First-principles data

At the r²SCAN ΔSCF on r²SCAN+rVV10 geometries level, a surface Al atom (bonded to 5 O, and to Cl of the adsorbate; 0.3 Å below the adsorbate-free surface's top heavy atom) beside intact adsorbed SiMe3Cl on bare, unpassivated (1-102) surface of the α polymorph of Al2O3 (coverage 0.82 × 10¹⁴ cm⁻²) (remark: its lab check passed, but had no case like this; at best metastable, as a reacted form is lower) shows a binding energy offset of the aluminum 2p3/2 photoemission peak from the substrate's own peak of 0.23 eV, an initial-state contribution to the Al 2p3/2 core-level shift relative to the substrate peak of 0.19 eV and a final-state component of the Al 2p3/2 CLS (referenced to the substrate line) of 0.04 eV.
According to PBEsol ΔSCF on r²SCAN+rVV10 geometries, a surface Al atom (bonded to 3 N, and to O of the adsorbate; 1.8 Å below the adsorbate-free surface's top heavy atom; Al-N 1.88 to 1.89 Å, Al-adsorbate O 1.77 Å) beside intact adsorbed acetylacetone (enol) on AlN(0001) slab with three F adatoms per four first-layer Al atoms (coverage 1.00 × 10¹⁴ cm⁻²) (remark: its lab check passed, but had no case like this; the slab has an unscreened polarization field; the slab's own field lowers the top's lines by roughly 0.55 eV against the substrate's; a bond of the surface opens) has a binding energy offset of the aluminum 2p3/2 photoemission peak from the substrate's own peak of -0.01 eV.
At the HSE06 ΔSCF on r²SCAN+rVV10 geometries level, an Al atom (bonded to O and 2 C, and to O of the surface) of intact adsorbed AlMe2(OiPr) on OH- and NH-covered beta-phase Si3N4(0001) (6.0 and 6.0 per nm², respectively) (coverage 0.67 × 10¹⁴ cm⁻²) (remark: not checked against measurements; the surface is metastable, as it has a lower form) shows an Al 2p3/2 core-level shift relative to Al bonded to O and 2 C in gas-phase AlMe2(OiPr) of -0.90 eV.
According to HSE06 ΔSCF on r²SCAN+rVV10 geometries, an Al atom (in C3H7AlO; bonded to O, and to 3 O of the surface) of the adsorbed product of the step O-H* + O-AlMe(OiPr)* → (O)2Al(OiPr)* + CH4 (earlier: AlMe2(OiPr) monomer binds at O-H and loses Me as CH4) on La2O3(0001) (hexagonal, hydroxylated, 10.0 OH/nm²) (coverage 0.83 × 10¹⁴ cm⁻²) (remark: not checked against measurements; one of several forms of this termination; the surface is metastable, as it has a lower form; the product may have lower forms; a little less sure, as it converged slowly) has an Al 2p3/2 core-level shift relative to Al bonded to O and 2 C in gas-phase AlMe2(OiPr) of -2.89 eV.
At the RPBE ΔSCF on r²SCAN+rVV10 geometries level, an Al atom (in a molecule with no bond to the surface; bonded to 3 C) of intact adsorbed AlEt3 on Ru(0001) slab with H adatoms in threefold fcc sites at full monolayer coverage (coverage 0.99 × 10¹⁴ cm⁻²) (remark: not checked against measurements; a charge-transfer final state, so the main line may lie higher) shows a core-level Al 2p3/2 binding-energy shift (relative to Al bonded to 3 C in gaseous AlEt3, after adding the adsorbate-free surface's work function) of -1.80 eV.
According to r²SCAN ΔSCF on r²SCAN+rVV10 geometries, an Al atom (in C2H6Al; bonded to 2 C, and to 2 O of the surface) of the adsorbed product of the step O-H* + AlMe3 → O-AlMe2* + CH4 on TiN(111) with a complete O monolayer at the would-be N positions and 1/3 ML of H bound to O (coverage 1.08 × 10¹⁴ cm⁻²) (remark: not checked against measurements; an idealized termination; the product may have lower forms) has a core-level Al 2p3/2 binding-energy shift (relative to Al bonded to 3 C in gaseous AlMe3, after adding the adsorbate-free surface's work function) of -2.16 eV, an initial-state part of the Al 2p3/2 shift (relative to Al bonded to 3 C in gaseous AlMe3, after adding the adsorbate-free surface's work function) of -0.20 eV and a final-state (screening) part of the Al 2p3/2 shift (relative to Al bonded to 3 C in gaseous AlMe3, after adding the adsorbate-free surface's work function) of -1.96 eV.
At the PBEsol ΔSCF on r²SCAN+rVV10 geometries level, an Al atom (in AlCl; bonded to Cl, and to 3 O of the surface) of the adsorbed product of the step O-H* + O-AlCl2* → (O)2AlCl* + HCl (earlier: AlCl3 monomer binds at O-H and loses Cl as HCl) on am-InGaZnO4 with a surface OH concentration of 6.9 per nm² (coverage 0.86 × 10¹⁴ cm⁻²) (remark: not checked against measurements; one small patch, and a learned potential made the glass; the surface is metastable, as it has a lower form; the product may have lower forms) shows an Al 2p3/2 CLS relative to Al coordinated to 3 Cl in an isolated AlCl3 molecule of -4.17 eV.
According to PBEsol ΔSCF on r²SCAN+rVV10 geometries, an Al atom (bonded to 3 O of the surface) of the adsorbed product of the step O-H* + (O)2AlMe* → (O)3Al* + CH4 (earlier: AlMe3 monomer binds at O-H and loses Me as CH4, then the grafted group loses Me as CH4 to another O-H) on am-SiO2 with a surface OH concentration of 4.1 per nm² (coverage 0.69 × 10¹⁴ cm⁻²) (remark: not checked against measurements; one small patch, and a learned potential made the glass; the surface is metastable, as it has a lower form; the product may have lower forms) has a ΔBE(Al 2p3/2) vs. Al bonded to 3 C in AlMe3(g) of 2.17 eV.